Calculated properties

crystal  space group  case  theory  remark  total spin moment m_s of the cell [μ_B]  highest spin moment of any atom [μ_B]
AlWO4  C2/m  tungsten-site gold, 1-in-6 replacement  DFT-r2SCAN  -  1  0.527
KTaO3  Pm-3m  Zr substituting for Ta, 1 in 8  DFT-PBEsol  doubtful  0.312  0.028
InSc3S6  R3  sulfur-site arsenic (site 2 of 2), x_As = 16.7%  DFT-r2SCAN  -  1  0.453
TiHf2SiC4  P3m1  titanium-site vanadium, 1-in-4 replacement  DFT-PBEsol  doubtful  0.232  0.011